tetragonal Au3CuIn2 [P4mm, No. 99], lead dopant on an indium site (Pb(In)) (next to 6 Au and 4 Cu), 1/8 substitution
functional: PBEsol
D(E) averaged from about 0.4 eV below to about 0.4 eV above EF: 0.324 states/eV per atom